Compound, Symmetry, Case, Functional, Result
Hf2CN, R-3m, -3% biaxial strain in the (0001) plane, GGA-PBEsol, "density of states within about 0.2 eV of the Fermi level 0.227 states/eV per atom; mean Fermi velocity 8.952 10⁵ m/s; mean in-plane stress, positive in tension -18.80 GPa"
Co6ZnGeC2, P4/mmm, -, GGA-PBEsol, density of states within about 0.2 eV of the Fermi level 0.629 states/eV per atom